With r2SCAN, we obtain for ordered Hf0.25Zr0.5Ti0.25O2 (P-42m) (+1% (100) biaxial strain) a static dielectric constant of 30.1.
With PBEsol, we obtain for Cu2IrMg (P4/mmm) a volume of 13.2 Å³/atom.
With SevenNet-0 (machine-learned potential), we obtain for LiLa2CuO2S2 (P-4m2) (-0.8% (100) biaxial strain) an energy relative to the unstrained cell of 0.976 meV/atom and a mean in-plane stress, positive in tension of -1.139 GPa.
With PBEsol, we obtain for CuGaCl4 (I-4) (+1% (001) biaxial strain) an energy relative to the unstrained cell of 0.099 meV/atom and a mean in-plane stress, positive in tension of 0.062 GPa.
Calculations on NiCuTe (F-43m) with r2SCAN yield a lattice constant a of 5.826 Å, a density of 8.393 g/cm³ and a mean distance to the nearest neighbour of 2.523 Å.
Calculations on cesium cyanide (Pmmn) with PBEsol (remark: without LO-TO splitting) yield a highest zone-center phonon of 2107 cm-1.
Calculations on Sr2AgGa3 (Pmm2) with PET-OMAD-S (machine-learned potential) yield a lowest optical phonon at the zone centre (negative if imaginary) of 67.99 cm⁻¹.
Measurements on unstrained TiN (face-centred cubic, Fm-3m) find a resistivity of 25 μΩ cm (298 K). With r2SCAN, we obtain for rock-salt titanium mononitride (Fm-3m) ([001], [110] shear strain component = +2.4%) a resistivity at 300 K of 16.6 μΩ cm.
With GAM, we obtain for Mg3Sc2O6 (R3m) a mean electronic relative permittivity of 3.545, a long-wavelength refractive index (mean over directions) of 1.883 and a birefringence (extraordinary less ordinary index) of -0.073.
With r2SCAN+rVV10, we obtain for Pt3S4Se2 (P3m1) a density of 8.254 g/cm³, a mean distance to the nearest neighbour of 2.424 Å, a lattice constant a of 3.609 Å, a lattice constant c of 15.54 Å and a mean distance from the Pt site to its 6 nearest neighbours of 2.432 Å.
With PBEsol, we obtain for Au4Co3 (I4/mmm) a transverse speed of sound in a polycrystal of 1.700 km/s and an elastic Debye temperature of 235.4 K.
Calculations on YGaAl2N4 (Cm) with PBEsol yield a calculated band gap of 2.11 eV.